DFT results

Formula  Symmetry  Functional  Result
HoCoFeCl$_7$  C2/m  r²SCAN+U+rVV10  density 3.63 g/cm³; energy above competing phases 20 meV/atom
Ba$_2$Fe$_3$O$_7$  I-4  r2SCAN  density 4.00 g/cm³; energy above competing phases 121 meV/atom; cohesive energy 5.26 eV/atom